Calculated properties

HfMoO$_4$ (Cmmm); DFT-HSE06; calculated minimum direct energy gap 1.14 eV
AgAlSeS (Cc); DFT-HSE06; calculated minimum direct energy gap 2.68 eV; calculated band gap with SOC 2.66 eV; D$_{calc}$ 4.43 g/cm³; energy above the convex hull of competing phases 4 meV/atom
Ba$_2$InTaO$_6$ (Fm$\bar{3}$m); DFT-HSE06; calculated minimum direct energy gap 5.97 eV; calculated band gap with SOC 5.88 eV; D$_{calc}$ 7.77 g/cm³; energy above the convex hull of competing phases -65 meV/atom
SrSnGeO$_5$ (C2/c); DFT-HSE06; calculated minimum direct energy gap 4.42 eV
realgar (As4S4) (P21/c); DFT-HSE06; calculated minimum direct energy gap 2.55 eV
SrGa$_2$Sb$_2$O$_7$ (R32); DFT-HSE06; calculated minimum direct energy gap 4.56 eV; calculated band gap with SOC 4.26 eV
BaZn(BO$_3$)F (P$\bar{6}$); DFT-HSE06; calculated minimum direct energy gap 6.10 eV
NaTlS$_3$ (Cmc2$_1$); r2SCAN+rVV10; calculated minimum direct energy gap 1.20 eV